PbC (space group P63/mmc) | DFT-PBE | density of states within about 0.2 eV of the Fermi level: 0.472 states/eV per atom | mean Fermi velocity: 6.997 10⁵ m/s